Calculated properties

1. hexagonal Ti2Sn (P6_3/mmc): LDA (remark: doubtful: the average over energy may be far from the value at the Fermi level itself, and can even change the other way) near-Fermi-level density of states (DOS, window half-width ≈ 0.2 eV) 0.592 states/eV per atom
2. tetragonal BaPtNiAs2 (I-4m2): HSEsol+SOC near-Fermi-level density of states (DOS, window half-width ≈ 0.2 eV) 0.506 states/eV per atom
3. cubic ScPdCuZn (F-43m): mBEEF near-Fermi-level density of states (DOS, window half-width ≈ 0.2 eV) 0.487 states/eV per atom, mean carrier speed at the Fermi energy 6.542 10⁵ m/s
4. orthorhombic Rh2CdIn3 (Fmmm): r²SCAN near-Fermi-level density of states (DOS, window half-width ≈ 0.2 eV) 0.450 states/eV per atom
5. rhombohedral ZnSnSbBi (R3m): PBEsol near-Fermi-level density of states (DOS, window half-width ≈ 0.2 eV) 0.190 states/eV per atom, mean carrier speed at the Fermi energy 5.766 10⁵ m/s, Voigt–Reuss–Hill shear modulus 15.55 GPa, E_VRH 41.53 GPa, C11 67.29 GPa, C12 37.82 GPa
6. orthorhombic Sc3SbSe2 (Immm), P = 0.5 GPa: r²SCAN near-Fermi-level density of states (DOS, window half-width ≈ 0.2 eV) 0.526 states/eV per atom
7. cubic NbRu3B (Pm-3m): HSE06 near-Fermi-level density of states (DOS, window half-width ≈ 0.2 eV) 0.208 states/eV per atom, Voigt–Reuss–Hill shear modulus 195.8 GPa, E_VRH 482.8 GPa, C11 640.6 GPa, C12 132.1 GPa, C44 164.2 GPa
8. orthorhombic Nb2TiMo3 (Cmm2): revTPSS near-Fermi-level density of states (DOS, window half-width ≈ 0.2 eV) 1.014 states/eV per atom